Calculations on a Gd-for-Zr substitution (GdZr) in ZrHfO4 [P-1] (chemically ordered alloy) with r²SCAN yield a Bader charge of the Gd atom in charge state +1 of 2.19 e and a Bader charge of the Gd atom in charge state -1 of 2.19 e.